A (110)-oriented surface of Ag3Ti2 [P4/nmm, tetragonal] (d_slab = 9.4 Å) was studied in LDA (remark: doubtful: it includes the strain energy of another functional's geometry), where its E_surf equals 1.73 J m⁻². Within PBEsol, SrYGa4 [I-4m2] is found to have an elastic stiffness coefficient c33 of 148.8 GPa, an elastic stiffness coefficient c44 of 45.47 GPa, a Poisson's ratio (Voigt–Reuss–Hill average) of 0.244, a longitudinal sound speed in the polycrystalline material of 4.546 km s⁻¹, a polycrystalline transverse sound velocity of 2.646 km s⁻¹ and a Debye temperature from elastic wave velocities of 311.2 K. Within revTPSS, GaP [P42/mnm, tetragonal] (remark: doubtful: it includes the strain energy of another functional's geometry) is found to have an E_f of -0.30 eV per atom. As measured, GaP (cubic, F-43m) has a formation enthalpy of -102.5 kJ/mol (298 K). Within r2SCAN+D3(BJ), Mo2Se5TeV [Cm, monoclinic] is found to have a magnetic moment of 0.10 μ_B/atom. A (10-10)-oriented surface of NTi3Zn [P63/mmc, hexagonal] (d_slab = 9.8 Å) was studied in HSE06 (remark: doubtful: it includes the strain energy of another functional's geometry), where its E_surf equals 2.16 J m⁻². Within HSE06, a (010)-oriented surface of AlO3Sc [P21/m, monoclinic] (d_slab = 11.3 Å) is found to have an ionization potential (IP) of 6.36 eV. Within EAM (force field), Co3PtCu5 [Fmm2] is found to have a polycrystalline transverse sound velocity of 2.313 km s⁻¹ and a Debye temperature from elastic wave velocities of 341.6 K. Within SOGGA, a (001)-oriented surface of Al2Au8Zn [P-1, triclinic] (d_slab = 19.8 Å) (remark: doubtful: the cells may differ in a second way, such as a distortion that only some of them made, so their differences needn't come from the stated change) is found to have an average DOS within approximately ±0.2 eV of the Fermi level of 0.311 states/eV per atom. Within r2SCAN+D3(BJ), Br substituting for Se (site 4 of 4) in AlSe [P63mc] (1 in 24) (remark: doubtful) is found to have a net spin magnetization integrated over the cell of 0.375 μ_B and a maximum atom-resolved spin moment of 0.015 μ_B. Within r2SCAN, a (010)-oriented surface of C4CrHf2Ti [C2/m, monoclinic] (d_slab = 4.7 Å) (remark: doubtful) is found to have an E_surf of 3.46 J m⁻². A C substitutional on N (site 3 of 4) in B7N4P3 [Imm2, orthorhombic] (25% C substitution) was studied in WC, where its calculated energy of the lowest unoccupied state relative to the highest occupied state equals 0.000 eV. Within r2SCAN, TaPtAl [F-43m] (remark: doubtful) is found to have a directionally averaged hole effective mass (harmonic mean) of 0.254 m0. Au5LuY2 [Amm2, orthorhombic] was studied in optB88-vdW (remark: doubtful), where its average DOS within approximately ±0.4 eV of the Fermi level equals 0.532 states/eV per atom. Within PBEsol, a Pd substitutional on Ni (site 2 of 2) in MnNi6Sb [P-6m2, hexagonal] (1 out of 18) (remark: not the ground state) is found to have a unit-cell parameter a of 5.131 Å, a c-axis length of 4.154 Å, a doped-site bond distance d_avg, averaged over the 12 nearest neighbours of 2.597 Å and a ΔV_atom/V_atom of 1.909 %. Within r2SCAN, Bi2O6S [C2/c, monoclinic] is found to have a unit-cell parameter a of 14.23 Å, a lattice parameter b of 4.230 Å, a c-axis length of 8.191 Å and a conventional unit cell angle β of 106.7 degrees. A Lu substitutional on Ba in rhombohedral BaBiO3 (1 out of 6) was studied in PBEsol, where its substitution energy equals -1.28 eV. Within r2SCAN, a (010)-oriented surface of NiRu4 [Immm, orthorhombic] (d_slab = 5.5 Å) is found to have an E_surf of 3.19 J m⁻². The (110) surface of Ti3GeC [Cmcm] (9.1 Å film) was studied in HSE06, where its E_vac − EF equals 3.50 eV. A (101)-oriented surface of AuCu [I41/amd, tetragonal] (d_slab = 10.3 Å) was studied in r2SCAN+D3(BJ)-ATM, where its E_surf equals 1.71 J m⁻². Within PBEsol+D3, a (001)-oriented surface of Al2GeO5 [Cmcm, orthorhombic] (d_slab = 9.4 Å) is found to have a calculated band gap Eg of 4.15 eV. Within PBEsol, a (100)-oriented surface of BCrO4 [I-4, tetragonal] (d_slab = 4.6 Å) is found to have an electron affinity (EA) of 6.26 eV. A neutral Ag vacancy in AgCo4Nb [F-43m, cubic] (supercell of 24 atoms) was studied in r2SCAN, where its average DOS within approximately ±0.4 eV of the Fermi level equals 0.988 states/eV per atom, its spin polarization around the Fermi energy equals -49.18 %, its net spin magnetization integrated over the cell equals 22.74 μ_B and its maximum atom-resolved spin moment equals 1.793 μ_B. MgF2 [Pbcn] was studied in LDA, where its calculated band gap Eg equals 6.95 eV. In experiments on MgF2 (P42/mnm), the band gap is 12.2 eV. Within PET-OMat-S (machine-learned potential), a Sc substitutional on Y in PdYZn [P31m, trigonal] (1 out of 9) is found to have a substitution energy of 0.28 eV. Al4GaPt [Fddd, orthorhombic] was studied in PBEsol (remark: doubtful), where its average DOS within approximately ±0.4 eV of the Fermi level equals 0.250 states/eV per atom. The (110) surface of IrRhZnSi [F-43m] (10.4 Å film) was studied in LDA, where its E_vac − EF equals 4.99 eV. AgSn5 [Fmmm, orthorhombic] was studied in r2SCAN, where its average DOS within approximately ±0.4 eV of the Fermi level equals 0.427 states/eV per atom. Co2Y2Zr [Immm, orthorhombic] was studied in PET-OMat-S (machine-learned potential), where its mean atomic volume equals 20.5 Å³/atom. Within r2SCAN, Hf substituting for Sn in chalcopyrite ZnSnAs2 [I-42d] (1 in 8) is found to have a substitution energy of -0.61 eV. Within HSEsol, C6Nb5Ta2Ti [Amm2, orthorhombic] is found to have an average DOS within approximately ±0.4 eV of the Fermi level of 0.343 states/eV per atom and an energy relative to the composition-weighted average of Ti3TaC3 and Nb3TaC3 in their Cmcm forms of -5.823 meV per atom. Within PBEsol, the neutral Zr self-interstitial in SnTe8Zr3 [P63mc, hexagonal] (supercell of 24 atoms) is found to have an average DOS within approximately ±0.4 eV of the Fermi level of 0.416 states/eV per atom. ordered Hf0.25Zr0.75O2 [I-42m, tetragonal] was studied in AK13, where its threshold energy for strong absorption (10 per micrometer) equals 5.036 eV, its reflectivity R(λ = 589 nm) equals 14.71 %, its real refractive index (589 nm) equals 2.244, its optical extinction coefficient at a wavelength of 589 nm equals 0.000, its real refractive index (193 nm) equals 2.928 and its optical extinction coefficient at a wavelength of 193 nm equals 0.926.